At the RPBE//r2SCAN+rVV10 level, GaN(10$\bar{1}$0) whose top Ga and N atoms carry one NH$_2$ and one H respectively, after F has displaced 4.1 NH$_2$ per nm² (cell area 0.99 nm²) shows a shift of the vacuum level from the unmodified surface (against the potential deep in the slab) of 1.46 eV. At the RPBE//r2SCAN+rVV10 level, bare 2×2-reconstructed Si(111) containing adatoms and rest atoms, following iodine adsorption to 5.2 × 10¹⁴ cm⁻² (cell area 1.53 nm²) (remark: a rebuilt layer, which a real surface needn't reach; r2SCAN+rVV10 missed its lab check on level shifts) shows a shift of the vacuum level from the unmodified surface (against the potential deep in the slab) of 0.20 eV. According to HSE06//r2SCAN+rVV10, initially bare 4H-SiC(11-20), after adsorbing 0.9 HF per nm² (1.07 nm² cell) (remark: r2SCAN+rVV10 missed its lab check on level shifts) has a shift of the vacuum level from the unmodified surface (against the potential deep in the slab) of 0.06 eV.